First-principles data

Formula & Symmetry & Case & Theory & Remark & Result \\
\hline
NiC4N6 & P4_2/mnm & gallium at the nickel position, 1 of 4 replaced & PBEsol & - & cell spin magnetic moment 5 μB; maximum site-projected spin moment 1.494 μB \\
Ga2AlN2As & Pm & neutral arsenic self-interstitial, 24-site supercell & r2SCAN & - & DOS within ~0.4 eV of E_F 0.112 states/eV per atom \\
RhPd5 & Cmmm & (010) surface, 11.6 Å film & r²SCAN+D3(BJ)-ATM & - & DOS within ~0.2 eV of E_F 1.905 states/eV per atom \\
α-GeS & - & niobium at the germanium position, 1 of 16 replaced & rVV10 & - & cell spin magnetic moment 3 μB; maximum site-projected spin moment 1.562 μB \\
LiAlS2 & I-42d & - & r2SCAN & - & bulk modulus K 49 GPa \\
WMoS2Te2 & P2/m & 2D form, 3-layer slab & PET-OMAD-S+D3(BJ) (machine-learned potential) & - & energy of cleavage 0.99 J m⁻² \\
CaZnAs(010) & C2/m & 12.6 Å slab & HISS & doubtful: it includes the strain energy of another functional's geometry & specific surface energy 0.66 J m⁻² \\
SrLaPd2As2 & Imm2 & - & r²SCAN+SOC & doubtful: it includes the strain energy of another functional's geometry & formation energy from the elements -1.26 eV per atom \\
Ta3Cr8Ga & P3m1 & molybdenum at the chromium position (site 2 of 4), 1 of 24 replaced & r2SCAN & - & substitution energy 0.11 eV \\
Ti4NbGa3(101) & I4/mcm & 11.2 Å slab & r2SCAN & - & calculated VBM–CBM gap 0.00 eV \\
Pd2Zn3Al2(001) & C2/m & 12.6 Å slab & r2SCAN & - & workfunction 4.35 eV \\
SnSeO5 & C2/c & - & r²SCAN-L & - & median photon energy of the optical transitions 8.911 eV \\
Ti5Co4Cu(110) & P4/mmm & 8.3 Å slab & LDA & doubtful: it includes the strain energy of another functional's geometry & specific surface energy 2.24 J m⁻² \\
HgGaTeI & P3m1 & sheet, 3 layers & optB88-vdW & - & reciprocal of the direction-averaged inverse hole effective mass 3.479 m_e \\
YMnC2 & P6_3/mmc & neutral missing carbon atom, 32-site supercell & r²SCAN+rVV10 & - & DOS within ~0.4 eV of E_F 0.333 states/eV per atom; DOS spin polarization near E_F 2.63 %; maximum site-projected spin moment 3.049 μB \\
MgCu2SiS4 & I-42m & - & r2SCAN & - & formation energy from the elements -0.87 eV per atom \\